We ran PBE0-D3(BJ)//ωB97X-D3(BJ) on the reactant complex of the gas-phase insertion TaI5 + SiF2 → Ta(SiF2I)I4 (singlet) (remark: not checked against measurements) and found that its enthalpy at 298 K with respect to the infinitely separated reactants is -39.3 kJ mol⁻¹.
When the reactant complex of the gas-phase ligand exchange MoF6 + Al(CH3)2Cl → MoClF5 + Al(CH3)2F (singlet) is calculated with PBE0-D3(BJ)//ωB97X-D3(BJ) (remark: not checked against measurements), the enthalpy at 298 K with respect to the infinitely separated reactants is -22.8 kJ mol⁻¹.